DFT results

1. trigonal As2 La1 Mg2 [P-3m1], (10-11) slab, t_film = 10.0 Å: HSE06 density of states N(E) averaged over approximately EF ± 0.2 eV 0.364 states/eV per atom
2. rhombohedral Cu2 Mg1 Zn4 [R-3m], (0001) slab, t_film = 6.2 Å: LDA (remark: doubtful) density of states N(E) averaged over approximately EF ± 0.2 eV 0.373 states/eV per atom
3. tetragonal Hf1 In1 Sc2 [P4/mmm], (110) slab, t_film = 4.6 Å: HSE03+SOC density of states N(E) averaged over approximately EF ± 0.2 eV 0.827 states/eV per atom
4. Zr4FeGa [P4/mcc], (110) surface, 9.1 Å film: r2SCAN+rVV10 density of states N(E) averaged over approximately EF ± 0.2 eV 0.824 states/eV per atom
5. WMo2Ru3 [P-6m2], (11-20) surface, 8.2 Å film: LDA density of states N(E) averaged over approximately EF ± 0.2 eV 0.933 states/eV per atom
6. monoclinic Mo1 Ta1 [C2/m], (100) slab, t_film = 15.9 Å: MS0 (remark: doubtful) density of states N(E) averaged over approximately EF ± 0.2 eV 0.666 states/eV per atom
7. cubic Al1 Rh1 Ru1 Si1 [F-43m], (110) slab, t_film = 6.2 Å: GGA-PBEsol density of states N(E) averaged over approximately EF ± 0.2 eV 0.545 states/eV per atom
8. Ta4NbC5, (001) film, about 9 Å thick: HISS (remark: doubtful) density of states N(E) averaged over approximately EF ± 0.2 eV 0.190 states/eV per atom
9. trigonal Ru1 V2 [P-3m1]: OFR2 density of states N(E) averaged over approximately EF ± 0.2 eV 0.554 states/eV per atom
10. hexagonal Co3 Fe1 Sc2 [P63/mmc], (10-10) slab, t_film = 4.2 Å: GGA-PBEsol density of states N(E) averaged over approximately EF ± 0.2 eV 1.333 states/eV per atom, spin polarization near the Fermi level -52.85 %, largest atomic spin magnetic moment 2.195 μB
11. tetragonal Ga1 Pt4 Sc5 [P4/mmm]: vdW-DF-C09 density of states N(E) averaged over approximately EF ± 0.2 eV 0.613 states/eV per atom
12. Mg4AgCu [I422], (100) surface, 6.5 Å film: r²SCAN (remark: doubtful) density of states N(E) averaged over approximately EF ± 0.2 eV 0.408 states/eV per atom